First-principles data

formula & symmetry & theory & result \\
\hline
BaPtAl2 & R-3m & DFT-r2SCAN & spectral extent of optical hyperbolicity 0.30 eV; average interband ε₂ between 800 and 2500 nm 20 \\
Cs3O3PS & P21/m, no. 11 & DFT-r2SCAN & avg. Bader charge (Cs) 0.85 e; avg. Bader charge (P) 3.38 e; avg. Bader charge (O) -1.59 e; avg. Bader charge (S) -1.18 e \\
BiBrCdSe2 & C2/m, no. 12 & DFT-HSE06 & computed smallest direct gap 2.02 eV; computed electronic band gap Eg with SOC included 1.64 eV; computed direct band gap with SOC 1.64 eV \\
Ca2O5Te & C2/c, no. 15 & DFT-r2SCAN & 5s-projected electron count per Te site in the occupied bands 0.7; band center ε_5s − E_VBM of occupied Te states -9.03 eV; 5p-projected electron count per Te site in the occupied bands 1.2; band center ε_5p − E_VBM of occupied Te states -4.96 eV; 2p-projected electron count per O site in the occupied bands 5.2; band center ε_2p − E_VBM of occupied O states -1.99 eV \\
CoK2O6Pt2 & C2/m, no. 12 & r²SCAN+U & 3p-projected electron count per K site in the occupied bands 5.9; band center ε_3p − E_VBM of occupied K states -13.13 eV; 3d-projected electron count per Co site in the occupied bands 7.2; band center ε_3d − E_VBM of occupied Co states -2.37 eV; 5d-projected electron count per Pt site in the occupied bands 7.7; band center ε_5d − E_VBM of occupied Pt states -3.54 eV \\
BiLaTeY & R3m, no. 160 & r²SCAN+rVV10 & dNN(Y–Bi) 3.12 Å; dNN(Y–Te) 3.14 Å; dNN(La–Bi) 3.24 Å \\
Li3Mn3S8V & R-3m, no. 166 & DFT-HSE06 & computed energy gap for one spin direction 2.34 eV \\
RuSi2Y2 & C2/m, no. 12 & DFT-r2SCAN & average Bader volume of Y 16.1 Å³; average Bader volume of Ru 22.2 Å³; average Bader volume of Si 22.2 Å³ \\
BaLa2Rh & R-3m, no. 166 & DFT-r2SCAN & atomic volume 41 Å³ per atom \\
AgAlZr2 & I4/mmm, no. 139 & DFT-r2SCAN & atomic volume 20 Å³ per atom \\
Ag4In2Al & Cm & DFT-r2SCAN & 3p-projected electron count per Al site in the occupied bands 2.4; band center ε_3p − EF of occupied Al states -3.88 eV \\
Ca2O6RhZn & P21/c, no. 14 & DFT-r2SCAN & bulk-to-shear modulus ratio 2.47; vl 6.80 km/s; transverse elastic wave velocity vt 3.49 km/s; average sound velocity 3.91 km/s; Debye temp. 516 K; minimum phonon thermal conductivity 1.5 W/mK \\
Ag2AuAlF6 & C2/m & DFT-r2SCAN & hole mass along an axis tilted 10° from [10−1] 2.1 m_e; hole mass along an axis tilted 9° from [101] 4.4 m_e; effective mass of holes in the b direction 9.4 m_e \\
C11H8O4 & P-1, no. 2 & r²SCAN+SOC & hole-band spin splitting 0.00 meV; VB spin-splitting coefficient α 0.00 eV Å; spin-splitting energy ΔE (CB) 0.00 meV; spin-splitting parameter α of the conduction band 0.00 eV Å \\
BaSr4Co2N4 & P4/ncc & DFT-r2SCAN & heat of formation -0.7 eV/atom \\
AgLaZn & Imm2, no. 44 & DFT-r2SCAN & volume-normalized absorption cross section of a small nanosphere in water (400–700 nm) 27 μm²/μm³; volume-normalized absorption cross section of a small nanosphere in water (700–1350 nm) 4.6 μm²/μm³ \\